Calculated properties

With PET-MAD-S 1.6+D3(BJ) (machine-learned potential), we obtain for HfZrBr3Cl5 (P1) a shear modulus (Hill average) of 7.02 GPa, a Young's modulus (Hill average) of 17.54 GPa, a highest zone-centre vibration of the computed cell of 385.5 cm⁻¹, an energy of mixing from HfZrCl8 and HfZrBr8 in the P2 structure of -1.174 meV/atom and a Poisson's ratio (Hill average) of 0.250. With MACE-MPA-0 (machine-learned potential), we obtain for Li4Ta3NbO12 (R3) a shear modulus (Hill average) of 76.14 GPa, a Young's modulus (Hill average) of 186.4 GPa, a highest zone-centre vibration of the computed cell of 888.3 cm⁻¹, an energy of mixing from LiTaO3 and LiNbO3 in the R3c structure of -3.598 meV/atom, a Poisson's ratio (Hill average) of 0.224 and a longitudinal speed of sound in a polycrystal of 5.734 km/s. With MACE-MPA-0 (machine-learned potential), we obtain for HfZrO2STe (P2_1) a shear modulus (Hill average) of 28.73 GPa, a Young's modulus (Hill average) of 79.36 GPa, a highest zone-centre vibration of the computed cell of 468.4 cm⁻¹, an energy of mixing from Zr2O2STe and Hf2O2STe in the P21 structure of -4.246 meV/atom, a Poisson's ratio (Hill average) of 0.381 and a longitudinal speed of sound in a polycrystal of 4.434 km/s. With MACE-MPA-0 (machine-learned potential), we obtain for BaNbO3 (P6_3/mmc) a shear modulus (Hill average) of 57.02 GPa, a Young's modulus (Hill average) of 149.9 GPa, an elastic constant C11 of 203.5 GPa, an elastic constant C12 of 90.57 GPa, an elastic constant C13 of 98.83 GPa and an elastic constant C33 of 231.1 GPa. Calculations on In2Ga2PSb3 (Amm2) with MACE-MPA-0 (machine-learned potential) yield a shear modulus (Hill average) of 21.07 GPa, a Young's modulus (Hill average) of 55.09 GPa, a highest zone-centre vibration of the computed cell of 288.2 cm⁻¹, an energy of mixing from Ga4PSb3 and In4PSb3 in the Amm2 structure of 6.743 meV/atom, a Poisson's ratio (Hill average) of 0.307 and a Vickers hardness (empirical estimate) of 3.182 GPa. Calculations on ordered Mg0.5Zn0.5F2 (I4_1md) with PBEsol yield a shear modulus (Hill average) of 42.39 GPa, a Young's modulus (Hill average) of 112.0 GPa, a highest zone-centre vibration of the computed cell of 506.7 cm⁻¹, an energy of mixing from MgF2 and ZnF2 in the P42/mnm structure of 1.380 meV/atom, a Poisson's ratio (Hill average) of 0.321 and a longitudinal speed of sound in a polycrystal of 6.293 km/s. With SevenNet-l3i5 (machine-learned potential), we obtain for FeNi3O4 (Pm-3m) (remark: not the ground state) a shear modulus (Hill average) of 93.17 GPa, a Young's modulus (Hill average) of 247.6 GPa, a highest zone-centre vibration of the computed cell of 384.6 cm⁻¹, an energy of mixing from FeO and NiO in the Fm-3m structure of 121.5 meV/atom, a Poisson's ratio (Hill average) of 0.329 and a longitudinal speed of sound in a polycrystal of 7.594 km/s. With PET-OMat-S (machine-learned potential), we obtain for La2FeO2S2 (C2/m) a shear modulus (Hill average) of 35.93 GPa and a Young's modulus (Hill average) of 94.38 GPa. With PBE, we obtain for Sn3Ge3N8 (P-6) a shear modulus (Hill average) of 51.89 GPa, a Young's modulus (Hill average) of 132.8 GPa, an elastic constant C11 of 162.4 GPa and an elastic constant C12 of 80.43 GPa. Calculations on Pb3C2Sn (C222_1) with PET-OMat-S (machine-learned potential) yield a shear modulus (Hill average) of 23.55 GPa, a Young's modulus (Hill average) of 61.62 GPa, a highest zone-centre vibration of the computed cell of 416.6 cm⁻¹, a Poisson's ratio (Hill average) of 0.308, a longitudinal speed of sound in a polycrystal of 3.187 km/s and a transverse speed of sound in a polycrystal of 1.678 km/s. With MACE-MPA-0 (machine-learned potential), we obtain for lutetium orthoniobate (P2_1) a shear modulus (Hill average) of 79.89 GPa, a Young's modulus (Hill average) of 208.7 GPa, a Poisson's ratio (Hill average) of 0.306, a longitudinal speed of sound in a polycrystal of 6.112 km/s, a transverse speed of sound in a polycrystal of 3.232 km/s and an elastic Debye temperature of 469.7 K. Calculations on WMoS3Te (Pm) with PET-OMat-S+D3(BJ) (machine-learned potential) yield a shear modulus (Hill average) of 35.08 GPa, a Young's modulus (Hill average) of 86.96 GPa and a Poisson's ratio (Hill average) of 0.239. Calculations on rock-salt gallium monoarsenide with GFN1-xTB (tight binding) yield a shear modulus (Hill average) of 25.48 GPa, a Young's modulus (Hill average) of 68.13 GPa, an elastic constant C11 of 130.2 GPa, an elastic constant C12 of 39.41 GPa, an elastic constant C44 of 16.95 GPa and a Poisson's ratio (Hill average) of 0.337. As measured, GaAs (F-43m) has a Young's modulus of 119 GPa (single crystal) and a Poisson's ratio of 0.23. As measured, GaAs (phase not stated) has a shear modulus of 46.6 GPa (isotropic average). Calculations on Ag2CuAl2 (Immm) with EAM (force field) (remark: doubtful: it relaxed to a cell whose proportions differ from the given one's by over 8%) yield a shear modulus (Hill average) of 37.21 GPa, a Young's modulus (Hill average) of 101.2 GPa, a Poisson's ratio (Hill average) of 0.360, a longitudinal speed of sound in a polycrystal of 4.939 km/s, a transverse speed of sound in a polycrystal of 2.313 km/s and an elastic Debye temperature of 308.2 K. With PET-OMAD-S (machine-learned potential), we obtain for GaAlS3 (C2/m) a shear modulus (Hill average) of 41.75 GPa, a Young's modulus (Hill average) of 106.0 GPa, a Poisson's ratio (Hill average) of 0.270, a longitudinal speed of sound in a polycrystal of 6.208 km/s, a transverse speed of sound in a polycrystal of 3.486 km/s and an elastic Debye temperature of 435.5 K. With EAM (force field), we obtain for FeCu (P4/mmm) a shear modulus (Hill average) of 33.96 GPa, a Young's modulus (Hill average) of 93.25 GPa, an elastic constant C11 of 211.6 GPa, an elastic constant C12 of 44.53 GPa, an elastic constant C13 of 110.7 GPa and an elastic constant C33 of 145.8 GPa. Calculations on Ni2Cu2Al3 (C2/m) with MACE-MPA-0 (machine-learned potential) yield a shear modulus (Hill average) of 49.48 GPa and a Young's modulus (Hill average) of 132.1 GPa. With PBEsol, we obtain for In6As3SbP2 (P31m) (remark: doubtful) a shear modulus (Hill average) of 23.20 GPa, a Young's modulus (Hill average) of 61.14 GPa, a Poisson's ratio (Hill average) of 0.318, a Vickers hardness (empirical estimate) of 3.503 GPa, a longitudinal speed of sound in a polycrystal of 4.013 km/s and a transverse speed of sound in a polycrystal of 2.074 km/s. With PET-MAD-S 1.6 (machine-learned potential), we obtain for L12 yttrium trialuminide a shear modulus (Hill average) of 59.30 GPa, a Young's modulus (Hill average) of 138.5 GPa, an elastic constant C11 of 138.6 GPa, an elastic constant C12 of 34.96 GPa, an elastic constant C44 of 64.91 GPa and a Poisson's ratio (Hill average) of 0.168. Calculations on NaLi3Sb2Nb2O12 (R3) with PBE yield a shear modulus (Hill average) of 91.65 GPa, a Young's modulus (Hill average) of 221.7 GPa, an elastic constant C11 of 239.1 GPa, an elastic constant C12 of 48.96 GPa, an elastic constant C13 of 81.69 GPa and an elastic constant C33 of 244.1 GPa. With MACE-MPA-0 (machine-learned potential), we obtain for In2AlGa2As5 (P1) a shear modulus (Hill average) of 25.83 GPa, a Young's modulus (Hill average) of 67.64 GPa, a highest zone-centre vibration of the computed cell of 322.6 cm⁻¹ and an energy of mixing from In2Ga3As5 and In2Al3As5 in the C2 structure of -0.004 meV/atom. With MACE-MPA-0 (machine-learned potential), we obtain for aluminum orthotantalate (C2/m) a shear modulus (Hill average) of 76.69 GPa, a Young's modulus (Hill average) of 200.3 GPa, a Poisson's ratio (Hill average) of 0.306, a longitudinal speed of sound in a polycrystal of 6.668 km/s, a transverse speed of sound in a polycrystal of 3.525 km/s and an elastic Debye temperature of 509.7 K. With LDA, we obtain for Cs2Cd2I5Br (I4/mmm) a shear modulus (Hill average) of 12.19 GPa, a Young's modulus (Hill average) of 31.80 GPa, a highest zone-centre vibration of the computed cell of 151.6 cm⁻¹, a Poisson's ratio (Hill average) of 0.305, a longitudinal speed of sound in a polycrystal of 2.892 km/s and a transverse speed of sound in a polycrystal of 1.533 km/s. Calculations on arsenous iodide (R-3) with PET-OMAD-S+D3(BJ) (machine-learned potential) yield a shear modulus (Hill average) of 13.07 GPa, a Young's modulus (Hill average) of 32.56 GPa, an elastic constant C11 of 45.77 GPa, an elastic constant C12 of 11.15 GPa, an elastic constant C13 of 11.38 GPa and an elastic constant C33 of 34.20 GPa. With EAM (force field), we obtain for Ni2Cu5 (C2/m) a shear modulus (Hill average) of 56.84 GPa and a Young's modulus (Hill average) of 151.2 GPa. With r²SCAN, we obtain for ordered Zn0.25Cd0.75O (Pm-3m) a shear modulus (Hill average) of 56.41 GPa, a Young's modulus (Hill average) of 151.1 GPa, a Poisson's ratio (Hill average) of 0.339, a longitudinal speed of sound in a polycrystal of 5.430 km/s, a transverse speed of sound in a polycrystal of 2.680 km/s and an elastic Debye temperature of 387.7 K. With EAM (force field), we obtain for Cu4Al3 (C2/m) a shear modulus (Hill average) of 54.43 GPa, a Young's modulus (Hill average) of 145.4 GPa, a Poisson's ratio (Hill average) of 0.336, a longitudinal speed of sound in a polycrystal of 5.960 km/s, a transverse speed of sound in a polycrystal of 2.962 km/s and an elastic Debye temperature of 422.9 K. Calculations on TaW2Mo2 (C2/m) with EAM (force field) yield a shear modulus (Hill average) of 122.8 GPa, a Young's modulus (Hill average) of 319.3 GPa, a Poisson's ratio (Hill average) of 0.300, a longitudinal speed of sound in a polycrystal of 5.315 km/s, a transverse speed of sound in a polycrystal of 2.842 km/s and an elastic Debye temperature of 373.7 K. With PET-OMat-S (machine-learned potential), we obtain for V2W3 (C2/m) a shear modulus (Hill average) of 83.19 GPa and a Young's modulus (Hill average) of 224.3 GPa. Calculations on Mn2IrPt (C2/m) with PET-OMat-S (machine-learned potential) (remark: not the ground state) yield a shear modulus (Hill average) of 163.7 GPa and a Young's modulus (Hill average) of 406.4 GPa. Calculations on Th8Cd3Cu (P422) with SevenNet-0 (machine-learned potential) yield a shear modulus (Hill average) of 11.65 GPa, a Young's modulus (Hill average) of 33.16 GPa, a highest zone-centre vibration of the computed cell of 171.8 cm⁻¹, an energy of mixing from Th2Cu and Th2Cd in the I4/mcm structure of 14.43 meV/atom, a Poisson's ratio (Hill average) of 0.423 and a longitudinal speed of sound in a polycrystal of 2.860 km/s. With PET-OMAD-S (machine-learned potential), we obtain for NaLiCu2Se2 (P4mm) a shear modulus (Hill average) of 16.14 GPa, a Young's modulus (Hill average) of 41.74 GPa, an elastic constant C11 of 99.14 GPa, an elastic constant C12 of 13.63 GPa, an elastic constant C13 of 25.51 GPa and an elastic constant C33 of 28.07 GPa.